Simulation summary

Crystal & Space group & Method & Remark & Result \\
\hline
Ga5As3Te3 & Pmm2 & r2SCAN+rVV10 & - & bulk over shear modulus 1.60; longitudinal sound speed 4.17 km/s; transverse sound speed 2.44 km/s; mean sound speed 2.70 km/s; Debye temperature 271 K; minimum lattice thermal conductivity 0.57 W/(m K) \\
tetragonal Sc₅IrGa₂ & I4/mcm, no. 140 & r2SCAN & - & reflectance (450 nm) 43 %; reflectance (550 nm) 48 %; reflectance (633 nm) 52 %; reflectance (650 nm) 53 % \\
monoclinic LuRuO₄ & P2₁/c, no. 14 & r2SCAN & - & electrons per atom (filled shells, Lu 5d) 1.1; band centre from the valence band top (filled shells, Lu 5d) -3.51 eV; electrons per atom (filled shells, Lu 4f) 14; band centre from the valence band top (filled shells, Lu 4f) -2.28 eV; electrons per atom (filled shells, Ru 4d) 5.6; band centre from the valence band top (filled shells, Ru 4d) -4.15 eV \\
monoclinic K₃Cm(PO₄)₂ & P2₁/m, no. 11 & HSE06 & - & theoretical band gap 6.70 eV \\
RbBeCrTe3 & Cmcm & r2SCAN+rVV10 & - & nearest neighbours (Be–Te) 2.44 Å; nearest neighbours (Cr–Te) 2.77 Å; nearest neighbours (Rb–Te) 3.65 Å \\
Cs2CaAg2(SCN)6·2H2O & P21/c & r2SCAN+rVV10 & - & mean Bader charge (H) 0.62 e; mean Bader charge (S) 0.18 e \\
orthorhombic BaCa₂(CO₃)₂F₂ & Cmcm, no. 63 & r2SCAN & - & distance to the next valence band 0.02 eV \\
orthorhombic MgCd₂ZnO₄ & Imma, no. 74 & r2SCAN & - & mean Bader charge (Mg) 1.75 e; mean Bader charge (Cd) 1.23 e; mean Bader charge (Zn) 1.32 e; mean Bader charge (O) -1.38 e \\
cubic La₁₂InSi₆ & Im3̄, no. 204 & r2SCAN & metallic, and in good metals electrons carry most of the heat & bulk over shear modulus 2.62; longitudinal sound speed 3.36 km/s; transverse sound speed 1.69 km/s; mean sound speed 1.90 km/s; Debye temperature 180 K; minimum lattice thermal conductivity 0.38 W/(m K) \\
trigonal Nb₄Al₂CN & P3̄m1, no. 164 & r2SCAN & - & volume 14.2 Å³/atom \\
rhombohedral Ca₂RhB & R3m, no. 160 & r2SCAN+rVV10 & - & field gradient Vzz (Rh) -0.23 ×10²¹ V/m²; field gradient's asymmetry (Rh) 0.00; field gradient Vzz (B) 1.19 ×10²¹ V/m²; field gradient's asymmetry (B) 0.00; quadrupole coupling size (B) 1.17 MHz; highest NQR line (B) 0.586 MHz \\
CaLaS2 & P4/mmm & r2SCAN & - & volume 24.5 Å³/atom \\